Ag4SiSe4 (space group Cm), (010) surface, 8.8 Å film
functional: r2SCAN+D3(BJ)
electron affinity: 5.16 eV